DFT results

formula; symmetry; method; volume per atom [Å³/atom]
Bi2OSr4; I4/mmm; r2SCAN meta-GGA; 31.6
Al3C3Y; Pnma; r2SCAN meta-GGA; 12.5